[r²SCAN] amorphous In-Ga-Zn-O (In:Ga:Zn = 2:3:1), O atom (bonded to 1 In and 2 Zn at 1.92 to 2.02 Å), defect-free, quenched sample 4 (remark: such values missed their lab check; a learned potential made the glass): oxygen-17 quadrupolar coupling C_Q = 4.40 MHz, quadrupolar asymmetry parameter η_Q = 0.12
[HSE06 on r2SCAN geometries] non-crystalline In-Ga oxide of metal composition In:Ga = 1:2, O atom (bonded to 1 In and 2 Ga; 2.61 Å from the defect) at interstitial H (charge -1; as H on metal; nearest metals Ga at 1.6 Å, Ga at 2.2 Å, Ga at 2.6 Å, In at 2.8 Å and Ga at 3.1 Å) (remark: such values missed their lab check; a learned potential made the glass; usually not the lowest form at this charge; the sign means little, as η is near 1): oxygen-17 quadrupolar coupling C_Q = 4.70 MHz
[HSE06 on r2SCAN geometries] underdense amorphous InGaZnO4 of density 4.75 g/cm³, O atom (bonded to 2 In and 1 Zn; 3.13 Å from the defect) at an O vacancy with one H 3.0 Å away (charge -1; as H on metal; the missing O was bonded to 2 In and 1 Zn; the metals nearest to the vacant site are In at 1.4 Å, In at 2.4 Å, Zn at 2.6 Å, Ga at 3.1 Å and In at 3.7 Å) (remark: such values missed their lab check; a learned potential made the glass; metals trap two of the electrons, and in HSE06 such forms are almost never as stable as charge +1): oxygen-17 quadrupolar coupling C_Q = 4.56 MHz
[r²SCAN] amorphous In-Ga-Zn-O (In:Ga:Zn = 1:1:2), O atom (of a hydroxyl; neighbours Zn at 2.09 Å (which has 4 O), In at 2.16 Å (6 O), In at 2.32 Å (5 O); H at 0.995 Å; 1.0 Å from the defect) at interstitial H (charge +1; as a hydroxyl; nearest metals Zn at 2.5 Å, Zn at 2.5 Å, In at 2.7 Å, In at 2.7 Å and In at 2.7 Å) (remark: such values missed their lab check; a learned potential made the glass; includes a lasting rearrangement of the glass): oxygen-17 quadrupolar coupling C_Q = -4.41 MHz, quadrupolar asymmetry parameter η_Q = 0.59